Within DFT-PBEsol, a 2D sheet of magnesium indium selenide (MgIn$_2$Se$_4$) is found to have a mean in-plane Young's modulus of the sheet of 67.90 N/m.